Calculated properties

[r2SCAN] Hf2Pt3 in Cmcm, orthorhombic: interband ε2 (0.5 eV) = 45, interband ε2 (0.75 eV) = 26, interband ε2 (1 eV) = 19, interband ε2 (1.25 eV) = 20, interband ε2 (1.5 eV) = 13, interband ε2 (2 eV) = 8.3
[r2SCAN+rVV10] Te3Se in Im-3m: interband ε2 (0.5 eV) = 115, interband ε2 (0.75 eV) = 37, interband ε2 (1 eV) = 14, interband ε2 (1.25 eV) = 7.2, interband ε2 (1.5 eV) = 4.2, interband ε2 (2 eV) = 2.0
[r2SCAN] Ba4Ag3Ga in Pmm2: interband ε2 (0.5 eV) = 56, interband ε2 (0.75 eV) = 37, interband ε2 (1 eV) = 26, interband ε2 (1.25 eV) = 20, interband ε2 (1.5 eV) = 16, interband ε2 (2 eV) = 8.2
[r2SCAN] Sr2Rh2As in C2/c, monoclinic: interband ε2 (0.5 eV) = 24, interband ε2 (0.75 eV) = 32, interband ε2 (1 eV) = 32, interband ε2 (1.25 eV) = 24, interband ε2 (1.5 eV) = 19, interband ε2 (2 eV) = 17
[r2SCAN] Sr2Zn3SnGe4 in P-4m2, tetragonal: interband ε2 (0.5 eV) = 15, interband ε2 (0.75 eV) = 10, interband ε2 (1 eV) = 14, interband ε2 (1.25 eV) = 20, interband ε2 (1.5 eV) = 20, interband ε2 (2 eV) = 21
[r2SCAN] Nb2VAuN in P4/mmm: interband ε2 (0.5 eV) = 42, interband ε2 (0.75 eV) = 38, interband ε2 (1 eV) = 26, interband ε2 (1.25 eV) = 24, interband ε2 (1.5 eV) = 23, interband ε2 (2 eV) = 24
[r2SCAN] Zr3Se4 in Cmmm, orthorhombic: interband ε2 (0.5 eV) = 23, interband ε2 (0.75 eV) = 20, interband ε2 (1 eV) = 38, interband ε2 (1.25 eV) = 17, interband ε2 (1.5 eV) = 8.8, interband ε2 (2 eV) = 4.0
[r2SCAN] IrGa2 in Pnma, orthorhombic: interband ε2 (0.5 eV) = 6.2, interband ε2 (0.75 eV) = 5.9, interband ε2 (1 eV) = 8.2, interband ε2 (1.25 eV) = 9.3, interband ε2 (1.5 eV) = 8.8, interband ε2 (2 eV) = 14
[r2SCAN] ZrNbNi in P2_1/m, monoclinic: interband ε2 (0.5 eV) = 73, interband ε2 (0.75 eV) = 56, interband ε2 (1 eV) = 57, interband ε2 (1.25 eV) = 47, interband ε2 (1.5 eV) = 39, interband ε2 (2 eV) = 26
[r2SCAN] Mg2PtAg in P4/mmm: interband ε2 (3 eV) = 6.2, interband ε2 (5 eV) = 3.6
[r2SCAN] LaIrPtGa2 in P4/nmm, tetragonal: interband ε2 (3 eV) = 11, interband ε2 (5 eV) = 7.4
[r2SCAN] TiPd3Al in Cmcm, orthorhombic: interband ε2 (3 eV) = 16, interband ε2 (5 eV) = 7.6